Simulation summary

BiSb3P4S4 in P1 by r²SCAN+D4 → theoretical band gap 1.05 eV
SrGeTa2O8 in C2/m, monoclinic, on the lattice of SrGeV2O8 by DSH → theoretical band gap 7.73 eV
Al4Se3S3 in Cm, +1% uniaxial strain along [001], other dimensions held by GW (G0W0@r²SCAN) → theoretical band gap 2.68 eV
Ag2CdZrS4 in I-42m by DD-r²SCANH → theoretical band gap 2.68 eV
fluorite-type SrCl2 in Fm-3m by HSE06 → theoretical band gap 6.47 eV; vs expt.: band gap 7.5 eV
Tl3OCl in C2/m, monoclinic by HISS+SOC → theoretical band gap 0.81 eV
ordered GeS0.5Te1.5 in Cm, monoclinic, +0.8% biaxial strain in the (001) plane by MS-B86bl (remark: doubtful: a label or description may not fit the structure that was computed) → theoretical band gap 0.31 eV
1T-vanadium(IV) selenide, -1% uniaxial strain along [0001] by HSE12s → theoretical band gap 0.00 eV
Zr2Pb2CGe3 in Pmm2, orthorhombic by TASK → theoretical band gap 0.00 eV
Cs2Al2As2S in C2/m, monoclinic, at 2 GPa by HSE06 → theoretical band gap 2.28 eV
ordered Rb0.75K0.25I in Cmmm, orthorhombic, -3% biaxial strain in the (001) plane, other dimensions held by HSE06 → theoretical band gap 4.95 eV
BaLa2Ag3 in P4/mmm, tetragonal by r2SCAN → theoretical band gap 0.00 eV
Cs3TaO2S2 in Imm2, orthorhombic, at 0.5 GPa by r2SCAN → theoretical band gap 3.66 eV
Mg3ZrTi2Pd6 in Immm by HSE06 → theoretical band gap 0.00 eV
RbPtO6I in P312, trigonal, +1.6% biaxial strain in the (11-20) plane, other dimensions held by LDA → theoretical band gap 1.92 eV
ordered AlP0.75Sb0.25 in Amm2, orthorhombic by LDA → theoretical band gap 0.34 eV